Computed values

At the HSE06+D3 level, 2H-tin disulfide [P3̄m1] shows a computed direct band gap of 2.84 eV, a calculated density of 4.65 g/cm^3 and an energy above the convex hull of competing phases of -82 meV per atom. In the lab, SnS2 (P-3m1) shows a smallest direct gap of 2.88 eV (CdI2 type, single crystal, forbidden direct transitions, optical absorption) and a density of 4.5 g/cm³ (berndtite, synthetic).